Calculated properties

zirconium molybdate in P-3m1, at a pressure of 1.5 GPa by rev-vdW-DF2 (remark: doubtful) → mean electron mass 0.86 m_e